DFT results

Within r2SCAN, chalcopyrite silver thiogallate is found to have a formation energy of -0.6 eV/atom. Measurements on AgGaS2 (I-42d) find a formation enthalpy of -302.8 kJ/mol (298 K, EMF).
Within r2SCANh, La$_{2}$HfSe$_{5}$ (lanthanum hafnium selenide) (space group Pnma) is found to have a formation energy of -2.1 eV/atom.
Within r2SCAN+rVV10, BaMn$_{2}$O$_{4}$ (barium manganese oxide) (space group P2$_{1}$/c) is found to have a max. atomic moment of 3.08 Bohr magnetons, a spontaneous magnetization of 0.00 T and an energy advantage of parallel spin alignment over the best alternative arrangement of -131 meV per magnetic atom.
Within HSE06, Ba16Hf15SiO48 (space group Fm-3m) (no spin) is found to have an average volume per atom of 14 Å3/atom.
Within r2SCAN+U, Bi$_{7}$Cu$_{16}$MnO$_{32}$ (bismuth copper manganese oxide) (space group C2) is found to have a max. atomic moment of 3.49 Bohr magnetons, a spontaneous magnetization of 0.00 T and an energy advantage of parallel spin alignment over the best alternative arrangement of -7 meV per magnetic atom.
Within r2SCAN, SrMnGe (strontium manganese germanide) (space group P4/nmm) is found to have a formation energy E$_{f}$ of the most favorable swap defect between two different elements of 3.37 eV.
A (0 0 1) slab of Ca-Ni-Al compound CaNi$_{2}$Al$_{5}$ (space group Immm) (NM calculation) was studied in r2SCAN, where its specific surface energy equals 1.4 J/m².
Within r2SCAN+U, SrV$_{4}$O$_{8}$ (strontium vanadium oxide) (space group C2/m) is found to have an average volume per atom of 14 Å3/atom.
A (0 0 1) slab of La$_{2}$InO$_{2}$ (lanthanum indium oxide) (space group I4/mmm) was studied in r2SCAN (remark: may be polar), where its specific surface energy equals 0.9 J/m².
Within r2SCAN+rVV10, LaPdO3 (space group Pnma, No. 62) is found to have an elongation of the equilibrium morphology of 1.11, a flatness of the Wulff construction of 1.02, a percentage of total facet area from the dominant form in the equilibrium morphology of 49 %, a weighted surface energy γ̄ (Wulff shape) of 1.22 J/m², a nanoparticle formation energy (size 5 nm) of -2.080 eV/atom and an equilibrium morphology sphericity of 0.91.
olivine-type calcium thiosilicate (0 1 1) was studied in r2SCAN, where its specific surface energy equals 0.7 J/m².
FeCrTeO$_{6}$ (1 1 0) (space group P4$_{2}$nm) was studied in HSE06, as a correction to r2SCAN+rVV10, where its ionization energy (HSE06) equals 7.99 eV and its hybrid-functional (HSE06) electron affinity at the most stable facet equals 5.18 eV.
Within r2SCAN+rVV10, Hf$_{3}$PSe$_{3}$ (3 1 0) (space group I4$_{1}$32) is found to have a specific surface energy of 0.9 J/m².
Sc$_{7}$PI$_{12}$ (space group R$\bar{3}$) was studied in r2SCAN+rVV10, where its crystal density equals 4.92 g/cc, its E$_{compound}$ − E$_{competing}$ phases equals -23 meV per atom and its atomization energy per atom equals 3.93 eV/atom.
A (0 1 1) slab of Hf-Au compound HfAu$_{3}$ (space group Pmmn) was studied in r2SCAN+rVV10, where its specific surface energy equals 1.6 J/m².
Within r2SCAN, a neutral O vacancy in Sr4Ti4O11 (space group Amm2) (O-rich) is found to have an energy of formation of 5.0 eV.
AlSiP$_{3}$ (0 0 1) (space group Pnma) was studied in r2SCAN, where its specific surface energy equals 0.8 J/m².
Within HSE06, ZrMo$_{2}$O$_{8}$ (zirconium molybdate) (space group C2/c) is found to have a theoretical bandgap energy of 4.4 eV.
LuO2H (space group R-3m) was studied in HSE06, where its theoretical direct band gap equals 5.65 eV, its bandgap calculated with spin–orbit coupling (SOC) equals 5.57 eV, its crystal density equals 7.49 g/cc and its E$_{compound}$ − E$_{competing}$ phases equals 87 meV per atom.
the Li-Mg-Al compound Li$_{3}$MgAl$_{2}$ (space group I4$_{1}$/amd) was studied in r2SCAN+rVV10, where its net magnetization equals 0.0 μB/atom.
Within r2SCAN, a (1 0 4) slab of Sr-Au-Zn compound Sr$_{4}$AuZn$_{3}$ (space group P4/mmm) is found to have an adsorption energy of intact N$_{2}$ (r²SCAN) of -0.97 eV.
Within r2SCAN+rVV10, CuMnGaS3 (space group Cm) is found to have an average volume per atom of 19 Å3/atom.
Within r2SCAN+U, Mn2FeTaO6 (space group R3) is found to have a max. atomic moment of 4.18 Bohr magnetons, a spontaneous magnetization of 0.00 T and an energy advantage of parallel spin alignment over the best alternative arrangement of -64 meV per magnetic atom.
CuIn$_{2}$Se$_{3}$Br (space group P1) was studied in the study of doping limits (r2SCAN, against HSE06's band edges), where its n-type doping limit below the conduction band minimum equals 0.57 eV and its Fermi-level limit for hole doping, measured upward from the top of the valence band equals 0.17 eV.